{"formula": "Ba2PdAg3Sb4", "sg": "P-4m2", "case": "neutral H interstitial, 30-atom cell", "xc": "PBEsol", "remark": "doubtful", "mean density of states in a window of roughly ±0.4 eV centred on EF [states/eV per atom]": 0.352}